Computed values

Cl_O in a-InGaZnO4, first shell of the O site before the defect is introduced: Ga at 1.83 Å, In at 2.11, 2.18 and 2.27 Å
functional: HISS
remark: a learned potential made the glass; not checked against measurements; one site in one model; the ion has left its site, so it's more like an interstitial near a neutral vacancy; includes a lasting rearrangement of the glass; a lower form of another sort isn't counted
(+/-) level's depth below the conduction band minimum: 0.59 eV